When As$_{3}$GeLi$_{5}$ in No. 15 is calculated with DFT-r2SCAN, the density ρ is 3.35 g/cm³, the E$_{hull}$ (compound itself excluded from the hull) is 39 meV atom⁻¹, the cohesive energy E$_{c}$ is 2.87 eV per atom and the density of states at the Fermi energy is 0.18 per eV per atom. In experiments on As3GeLi5 (Fm-3m), the density is 3.27 g/cm³ (x-ray density).
When TaNb2Mo2 in Cmcm is calculated with DFT-r2SCAN, the density ρ is 10.97 g/cm³, the E$_{hull}$ (compound itself excluded from the hull) is 9 meV atom⁻¹, the cohesive energy E$_{c}$ is 6.55 eV per atom and the density of states at the Fermi energy is 0.75 per eV per atom.
We ran DFT-r2SCAN on Al$_{7}$Ta$_{4}$Zr$_{2}$ in No. 166 and found that its density ρ is 8.25 g/cm³, its E$_{hull}$ (compound itself excluded from the hull) is 23 meV atom⁻¹, its cohesive energy E$_{c}$ is 5.68 eV per atom and its density of states at the Fermi energy is 0.59 per eV per atom.
We ran r²SCAN+rVV10 on BGd in No. 63 and found that its density ρ is 7.42 g/cm³, its E$_{hull}$ (compound itself excluded from the hull) is 12 meV atom⁻¹, its cohesive energy E$_{c}$ is 5.73 eV per atom and its density of states at the Fermi energy is 0.45 per eV per atom.